o-hafnium oxide [Pca2₁], hafnium vacancy adjacent to interstitial hydrogen (V(Hf)–Hᵢ) by PBE0 (remark: v_Hf can rearrange into a lower defect) → binding energy of the complex (positive means attraction) for (V(Hf)-Hᵢ)⁻¹ formed from V(Hf)⁻² + Hᵢ⁺¹ 1.89 eV